Formula  Case  Functional  Remark  Result
amorphous multicomponent oxide with In, Ga and Zn cations in a mole ratio of 2:1:1  In atom (bonded to 4 O and 2 H; to 5 O without the defect; 1.84 Å from the defect) at an O vacancy holding two H (charge 0; as two H on metals; the missing O was bonded to 1 In, 1 Ga and 2 Zn; nearest metals In at 1.9 Å, Ga at 2.0 Å, Zn at 2.1 Å, Zn at 2.2 Å and Zn at 3.6 Å)  LAK on r²SCAN geometries  such values missed their lab check, which had only other elements; a learned potential made the glass  C_Q(¹¹⁵In) -216 MHz
non-crystalline InGaZnO4 formed by cooling at 270 kelvin per picosecond  In atom (bonded to 5 O; 2.84 Å from the defect) at interstitial H (charge -1; as a hydroxyl; nearest metals Zn at 2.4 Å, Zn at 2.5 Å, In at 2.7 Å, In at 2.8 Å and Ga at 3.2 Å)  HSE06 on r²SCAN geometries  such values missed their lab check, which had only other elements; a learned potential made the glass; metals trap two of the electrons, and in HSE06 such forms are almost never as stable as charge +1  C_Q(¹¹⁵In) -166 MHz
amorphous In-Ga-Zn oxide (In:Ga:Zn = 1:2:1)  In atom (bonded to 6 O at 2.11 to 2.27 Å), defect-free, quenched sample 1  LAK on r²SCAN geometries  such values missed their lab check, which had only other elements; a learned potential made the glass; the sign means little, as η is near 1  C_Q(¹¹⁵In) 157 MHz
amorphous In-Ga-Zn oxide (In:Ga:Zn = 3:1:2)  In atom (bonded to 6 O; 3.50 Å from the defect) at interstitial H (charge -1; as H on metal; nearest metals Ga at 1.7 Å, In at 1.9 Å, Zn at 2.2 Å, Ga at 3.0 Å and In at 3.4 Å)  r2SCAN  such values missed their lab check, which had only other elements; a learned potential made the glass; the structure isn't a minimum in HSE06; usually not the lowest form at this charge  C_Q(¹¹⁵In) -169 MHz; quadrupolar asymmetry parameter η_Q 0.78
amorphous multicomponent oxide with In, Ga and Zn cations in a mole ratio of 4:2:3  In atom (bonded to 5 O and 1 H; to 5 O without the defect; 2.25 Å from the defect) at an O vacancy holding two H (charge +2; as one H on metal and a hydroxyl; the missing O was bonded to 3 In; nearest metals In at 2.1 Å, In at 2.5 Å, Zn at 2.8 Å, In at 2.9 Å and Zn at 3.4 Å)  LAK on r²SCAN geometries  such values missed their lab check, which had only other elements; a learned potential made the glass  C_Q(¹¹⁵In) -335 MHz
amorphous multicomponent oxide with In, Ga and Zn cations in a mole ratio of 10:1:1  In atom (bonded to 4 O at 2.01 to 2.15 Å), quenched structure 3, no defects  LAK on r²SCAN geometries  such values missed their lab check, which had only other elements; a learned potential made the glass; the sign means little, as η is near 1  C_Q(¹¹⁵In) 290 MHz
amorphous In-Ga oxide (In:Ga = 3:1)  In atom (bonded to 6 O at 2.06 to 2.34 Å), defect-free, quenched sample 4  r²SCAN with semicore states  such values missed their lab check, which had only other elements; a learned potential made the glass  C_Q(¹¹⁵In) -153 MHz
amorphous In-Ga-Zn oxide (In:Ga:Zn = 3:1:1)  In atom (bonded to 6 O; 3.68 Å from the defect) at interstitial H (charge -1; as a hydroxyl; nearest metals In at 2.5 Å, In at 2.6 Å, In at 2.7 Å, Zn at 2.8 Å and In at 2.8 Å)  LAK on r²SCAN geometries  such values missed their lab check, which had only other elements; a learned potential made the glass; metals trap two of the electrons, and in HSE06 such forms are almost never as stable as charge +1; includes a lasting rearrangement of the glass  C_Q(¹¹⁵In) 94 MHz